* wurtzite ZnO in P63mc, N on O's site next to a vacancy of O, charge 0, spin 1/2, about Cs symmetry, nucleus: O with 4 Zn at 1.95 to 1.99 Å, 1.95 Å from the atom with the most spin, mean of 2 alike: HSE06 (remark: this charge is never the stable one) ¹⁷O A-tensor eigenvalue of smallest magnitude -20.0 MHz, intermediate-magnitude principal value of the ¹⁷O hyperfine tensor -20.1 MHz, oxygen-17 hyperfine interaction tensor eigenvalue farthest from zero -32.9 MHz, core spin-polarisation contribution to A_iso(¹⁷O) 3.11 MHz